Computed values

formula	case	theory	quadrupole coupling eQVzz/h of ¹⁷O [MHz]	net spin on the atom (in its Voronoi cell) [electrons]
monoclinic hafnium(IV) oxide	pair made of tungsten substituting for hafnium and hydrogen at an interstitial site, charge 0, spin 1/2, about C1 symmetry, nucleus: O with 1 W at 2.01 Å, 2 Hf at 2.05 to 2.14 Å and 1 H at 2.18 Å, 2.01 Å from the atom with the most spin	r2SCAN on HSE06 geometries	-2.76	0.053